Calculated properties

bare Ru(0001) versus amorphous SiO2 with 4.1 OH per nm², initial uptake of tricarbonyl(trimethylenemethane)ruthenium after the inhibitor 3-hexyne (100 Pa; a layer with a one-molecule gap in each cell wherever it stays), precursor at 10 Pa; transition-state theory on rev-vdW-DF2//r2SCAN+rVV10 (no better than guessing on published processes) (remark: this method missed its lab check on sticking probabilities; first steps on ideal surfaces, not a film's selectivity; one patch of a glass that a learned potential made; the limits are for a further step that takes 1 s or no time; the reference surface relaxed to a lower form; the slab has a lower form; this approach missed its lab check on selectivity; uptake on Ru(0001) is rough); lower limit of log10 of the uptake rate on Ru(0001) over that on SiO2 (250 °C): -5.7; lower limit of log10 of the uptake rate on Ru(0001) over that on SiO2 (350 °C): -4.7; upper limit of log10 of the uptake rate on Ru(0001) over that on SiO2 (250 °C): -3.4; upper limit of log10 of the uptake rate on Ru(0001) over that on SiO2 (350 °C): -0.7